DFT results

Crystal  Space group  System  Functional  Remark  Result
alpha-Al$_2$O$_3$  R$\bar{3}$c, no. 167  H$_{\mathrm{i}}$–Zn$_{\mathrm{Al}}$ complex, spin state with total moment 2 μB for defect charge +2 and 1 μB for defect charge +1  DD-r2SCAN  it has rearranged away from the named sites; one vibration describes it poorly; the carrier changes its orbital on the way; from an extrapolated curve; such barriers missed their lab check, and real ones can be far lower  classical barrier for hole capture at charge state +1 (configuration-coordinate diagram) 0.02 eV
(100) slab in vacuum with 7 cation layers cleaved from bulk rock-salt MgO (space group Fm-3m)  -  bare 3×3 supercell of 79 Å² with 1 Ba substituting for Mg, dopants in the surface cation layer  one-shot HSE06 on r2SCAN+rVV10 orbitals and geometries  not checked against measurements  solution energy (taking up rock-salt BaO and giving off rock-salt MgO) -0.034 eV per Ba
cubic diamond (C)  -  C$_{\mathrm{i}}$–Ge$_{\mathrm{C}}$ complex, charge +1, spin 1/2, about C1 symmetry, nucleus: Ge with 4 C at 1.78 to 1.82 Å, part of the defect, 2.38 Å from the atom with the most spin  r2SCAN on HSE06 geometries  -  C$_Q$(⁷³Ge) -27.7 MHz; site spin magnetisation (Voronoi-cell integration) 0.006 electrons
cubic CuI  F$\bar{4}$3m, no. 216  under (111)[1$\bar{1}$0] shear, all other stress components relaxed  r²SCAN  -  relative volume change at 1.4% shear strain 0.0 %; relative volume change at 3.5% shear strain 0.0 %; relative volume change at 7% shear strain -0.1 %; relative volume change at 10.5% shear strain -0.2 %; relative volume change at 14% shear strain -0.4 %; relative volume change at 17.5% shear strain -0.6 %
O-covered Pd(111) at a coverage of 15.3 O atoms/nm², starting from the clean surface  -  removal of one surface atom as Pd(g), surface area of 0.79 nm² per cell  RPBE//r2SCAN+rVV10  not checked against measurements; a rebuilt layer, which a real surface needn't reach; an upper bound; its electronic state is in doubt; r2SCAN+rVV10's magnetism here may be an artefact  removal energy at the easiest site found, with any ligands taken from the surface 3.14 eV
gas-phase reaction Hf(CH3O)3Cp + Si(OH)(NH2)3 → Hf(OSi(NH2)3)(CH3O)2Cp + CH3OH  -  second reactant: a molecular model of a silanol on nitride; surface modeled: silicon nitride  ωB97X-D3(BJ)  -  reaction entropy ΔS$_r$ (298 K, 1 bar) -32.3 J/(mol K)
fluorinated (010)-oriented beta-phase Ga$_2$O$_3$, fluorine areal density 11.6×10¹⁴ cm⁻²  -  ligand transfer F* + TiCl4 → Cl* + TiFCl3, which hands Cl to a top Ga atom (originally bonded to 3 F and 2 O; already with 2 Cl in place of as many F), surface area of 1.37 nm² per cell  HSE06-D3(BJ)//r2SCAN+rVV10  not checked against measurements; the ligand ends on another atom; the surface is metastable, as it has a lower form  energy of the separated products relative to the most strongly bound state found 1.30 eV
pristine ruthenium (0001) substrate  -  Ni atom (bonded to 4 C, and to 3 Ru of the surface) of intact adsorbed NiCp2, adsorption density 0.99 nm⁻²  RPBE ΔSCF on r2SCAN+rVV10 geometries  its lab check passed, but had no case like this; partly dissociated, with a bond stretched by over 18%; its calibration, in a metal, may not carry over; less sure for a transition metal in a compound  Ni 2p3/2 binding energy (referenced to the Fermi level, calibrated to one measured line) 852.55 eV
interstitial Ir in amorphous Al$_2$SiO$_5$  -  charge state +3, E$_F$ at midgap, averaged over the lowest-energy site of each cell  PBEsol on r2SCAN geometries  not checked against measurements; a learned potential made the glass  solution energy relative to bulk Ir 6.74 eV; solution energy referenced to the isolated Ir atom -1.64 eV
non-crystalline In-Zn oxide of metal composition In:Zn = 1:2  -  O atom (bonded to 1 In and 3 Zn; 2.90 Å from the defect) (the lower in shift of 2 such) at an O vacancy holding two H (charge +2; as one H on metal and a hydroxyl; the missing O was bonded to 1 In and 3 Zn; nearest metals Zn at 1.9 Å, Zn at 2.0 Å, In at 2.2 Å, Zn at 2.2 Å and Zn at 2.8 Å)  r²SCAN  not checked against measurements; a learned potential made the glass; without the cell's charged background, about 0.2 eV higher per unit of positive charge; with the core hole its sign may differ  initial-state O 1s core-level binding energy shift relative to the O average in the defect-free film -0.07 eV; O 1s BE shift (initial state only, same atom, defective minus pristine) 0.05 eV
interstitial H in amorphous Al-Sn-Zn oxide (Al:Sn:Zn = 1:2:4)  -  mean over sites  HSE06 (relaxed in HSE06)  a learned potential made the glass; not checked against measurements  minimum one-hop energy barrier, proton to another O atom, q = +1 0.63 eV
β-Si$_3$N$_4$  -  Ti$_{\mathrm{Si}}$–Al$_{\mathrm{Si}}$ complex, charge -1, atom: N with 1 Si at 1.69 Å, 1 Al at 1.83 Å and 1 Ti at 1.83 Å, 1.8 Å from the defect  PBEsol ΔSCF on r2SCAN geometries  such values missed their lab check  N 1s core-level shift relative to the same site in the perfect crystal -1.59 eV; N 1s core-level binding energy shift relative to the average over N sites in the perfect crystal -1.50 eV
polar Pca2₁ phase of ZrO$_2$ with 6.25 cat.% Sn  -  0% biaxial strain relative to the polar phase's (001) plane, lowest-energy orientation for this phase, one Zr$_{30}$Sn$_2$O$_{64}$ SQS cell  HSE06 on r2SCAN+rVV10 geometries  not checked against measurements  theoretical bandgap (counting any defect levels) 5.30 eV
amorphous SiO$_2$ with 4.1 OH/nm²  -  band of the bend of CH bonded to two C and Ru (mixed with the C-C stretch of CH bonded to two C and Ru; the highest in wavenumber of 3 such; 2 modes per cell) at the reacting site before the step O-H* + O-Ru(EtCp)* → (O)2Ru* + EtCpH (earlier: Ru(EtCp)(dmpd) binds at O-H and loses dmpd as Hdmpd; dmpd = 2,4-dimethylpentadienyl), in-plane cell area of 1.5 nm²  r2SCAN+rVV10  such values missed their lab check in r2SCAN+rVV10; one small patch, and a learned potential made the glass  harmonic wave number of the lowest-energy mode in the band 1220 cm-1; upper end of the band's harmonic frequency range 1242 cm-1
cubic BAs  F$\bar{4}$3m, no. 216  [211] tensile deformation with full transverse and shear relaxation  r²SCAN  -  elastic strain energy per atom under a tensile strain of 1% 1.4 meV/atom; elastic strain energy per atom under a tensile strain of 2.5% 8.2 meV/atom; elastic strain energy per atom under a tensile strain of 5% 31.4 meV/atom; elastic strain energy per atom under a tensile strain of 7.5% 67.5 meV/atom; elastic strain energy per atom under a tensile strain of 10% 114.2 meV/atom; elastic strain energy per atom under a tensile strain of 12.5% 169.2 meV/atom
Se-substituted 3C-SiC (F-43m) at a doping level of 3.0×10²¹ atoms/cm³ (6.25% of C lattice positions)  -  neutral dopants arranged periodically, fixed undoped r2SCAN cell, without spin-orbit interaction  LAK on r2SCAN geometries  the same calculation in HSE06 missed its lab check  optical mass m$_{opt}$ of the unperturbed host bands filled to the same electron concentration 0.470 m_e; ħω_p (unscreened, undoped host in the RBA, equal electron density) 4.21 eV